amorphous SiOₓ with x = 1.75 (modelled as Si40O70), reaction Si-Si + NH3 → Si-NH2 + H-Si of one molecule with one Si-Si bond, at one 2.37 Å bond picked for a low transition state, with the attacked Si bonded to 3 O and 1 Si, and the leaving Si to 3 O and 1 Si at angles of 107°, 110° and 112° to the bond / transition-state theory on r2SCAN+rVV10 (remark: not checked against measurements; the glass is a bond-switching model; no tunnelling or back reaction) / log10 of the prefactor in s⁻¹ (including the zero-point term, 900 °C): 12.8
hydrogenated amorphous silicon carbide (SiC:H) with 42% H (modelled as Si40C44H60), reaction Si-C + CH3OH → Si-OCH3 + H-C of one molecule with one Si-C bond, at one 1.88 Å bond picked for a low transition state, with the attacked Si bonded to 4 C, and the leaving C to 4 Si at angles of 85°, 119° and 137° to the bond / transition-state theory on r2SCAN+rVV10 (remark: not checked against measurements; the glass is a bond-switching model; other bonds change too; the attacked bond doesn't fully break; no tunnelling or back reaction) / log10 of the prefactor in s⁻¹ (including the zero-point term, 25 °C): 14.9 / log10 of the rate constant in s⁻¹ (once the molecule is beside the bond, 400 °C): 3.1 / log10 of the rate per bond in s⁻¹ (in equilibrium with the gas at 1 bar, 400 °C): -3.9 / log10 of the prefactor in s⁻¹ (including the zero-point term, 400 °C): 13.4 / log10 of the rate constant in s⁻¹ (once the molecule is beside the bond, 900 °C): 7.0 / log10 of the rate per bond in s⁻¹ (in equilibrium with the gas at 1 bar, 900 °C): -0.3